Calculated properties

V_Si near the fully strained Si₀.₅Ge₀.₅/Si(001) heterointerface, depth 7.5 Å in Si (interface 1), site coordinated by 4 Si | HISS (remark: one site in one model; one charge is only metastable; the same calculation in HSE06 missed its lab check) | ε(+2/+1) − E_VBM, Si₀.₅Ge₀.₅ -0.34 eV | ε(+1/0) − E_VBM, Si₀.₅Ge₀.₅ -0.08 eV
Ge dangling bond (backed by two Si and one Ge) with N in place of the Ge near the interface of SiO2 on relaxed Si0.5Ge0.5(001), 0.9 angstroms inside the Si₀.₅Ge₀.₅ from interface 1 | HISS (remark: one site in one model; one charge is only metastable; the same calculation in HSE06 missed its lab check) | ε(0/-1) − E_VBM, Si₀.₅Ge₀.₅ 1.27 eV | ε(0/-2) − E_VBM, Si₀.₅Ge₀.₅ 1.26 eV | ε(-1/-2) − E_VBM, Si₀.₅Ge₀.₅ 1.25 eV